TaMn<sub>2</sub>B<sub>4</sub> in Immm was studied in r²SCAN, where its compression modulus equals 262 GPa.
Within r²SCAN, Li5Ga4 in P-3m1 is found to have a compression modulus of 46 GPa.
TiMoAl<sub>6</sub> in P4/mmm was studied in PBEsol, where its compression modulus equals 129 GPa.
Within r²SCAN, CdSnGeAsP in P1 is found to have a compression modulus of 58 GPa.